Simulation summary

Formula & Space group & Method & Magnetic moment per atom [μB/atom] \\
\hline
Hf3Ti4Sn2 & C2/m & r2SCAN & 0.00 \\
GdCuO3 & R-3c & r2SCAN & 0.00 \\
NbFe2Si & Fm-3m & r2SCAN & 0.00 \\
V2PbCl6 & P-31m & r2SCAN+U+rVV10 & 0.00 \\